According to r2SCAN+rVV10, FrCaPS4 (P21/m) has an electron effective mass for density of states calculations of 0.71 m_e, an effective density of states in the conduction band at room temperature of 1.5e+19 cm⁻³, an energy distance from the lowest conduction band to the next of 0.25 eV, a hole effective mass of 1.7 m_e, an effective hole mass for density of states calculations of 4.0 m_e and a VB effective density of states at room temperature of 2e+20 cm⁻³.